DFT results

CdIn4Sb4Se in Cm, no. 8, neutral Sb vacancy (site 1 of 4), 30-site supercell / HSE06 / calculated energy separation between the highest filled and lowest empty states: 0.000 eV
Ta5W (1 1 0) surface in P4/mmm, no. 123, 9.2-Å-thick slab / PBEsol (remark: doubtful) / density of electronic states g(E) within roughly 0.2 eV on either side of the Fermi level: 1.010 states/eV per atom
Ta2W3 in R-3m, no. 166 / vdW-DF-cx / density of electronic states g(E) within roughly 0.2 eV on either side of the Fermi level: 0.406 states/eV per atom
Cs3RbCu2P2 in Pm, no. 6, neutral Rb vacancy, 32-site supercell / mBEEF / largest atomic spin magnetic moment: 0.052 Bohr magnetons
Sc2PdAg in P4/mmm, no. 123 / HSE06 / density of electronic states g(E) within roughly 0.4 eV on either side of the Fermi level: 0.569 states/eV per atom
orthorhombic tungsten phosphide (0 1 0) surface, 4.8-Å-thick slab / rMS-RPBEl / WF: 4.5 eV
tetratantalum hafnium pentacarbide (0 0 1) surface in I4/m, no. 87, 6.7-Å-thick slab / r²SCAN / surface energy σ: 1.7 J/m^2
V9Mo2 in C2/m, no. 12, substitutional Zr on the vanadium site (site 3 of 5), 5.56% Zr doping / rev-vdW-DF2 / density of electronic states g(E) within roughly 0.4 eV on either side of the Fermi level: 1.346 states/eV per atom